GW (G0W0 from PBE) gives cubic Ca$_{2}$Ge a calculated smallest direct gap of 1.213 eV.
GW (G0W0 from PBE) predicts that HfSnO$_{4}$ [R-3m, No. 166] has a calculated smallest direct gap of 3.933 eV.
SevenNet-l3i5 (machine-learned potential) gives Sr$_{3}$Si$_{2}$Sb$_{4}$ [C2/c, No. 15] a lowest optical phonon at the zone centre (negative if imaginary) of 29.50 cm⁻¹.
TPSS predicts that Th2S3-type Ti$_{2}$O$_{3}$ (remark: doubtful: the gap is so narrow that the bands may be crossed or inverted) has a calculated smallest direct gap of 0.218 eV.